Computed values

| formula | space group | system | theory | mean nearest-neighbour distance [Å] | shortest Cu–neighbor distance in the first coordination shell [Å] | longest Cu–neighbour distance in the first coordination sphere [Å] |
|---|---|---|---|---|---|---|
| rhombohedral copper aluminum ditelluride (CuAlTe2) | R3m | +4.5% strain along [1-100], no Poisson relaxation | r²SCAN | 2.600 | 2.582 | 2.719 |